Simulation summary

We ran DFT-HSE06 on La2SnTe (space group R-3m) and found that its calculated band gap is 0.0 eV.
When tetragonal Ni$_{2}$Gd$_{2}$O$_{5}$ (space group P4/mmm, tetragonal) is calculated with r²SCAN+U, the formation energy is -2.4 eV per atom.